Q: What does DFT-r2SCAN give for GaSc3Zn2 (#123)?
A: The mean ε2 over 800–2500 nm (interband only, no Drude term) is 15.